Simulation summary

Ga + NH3 dissociation channel of the isolated Ga(NH3) molecule; PBE0-D3(BJ)//ωB97X-D3(BJ) (remark: not checked against measurements); D_0: 0.41 eV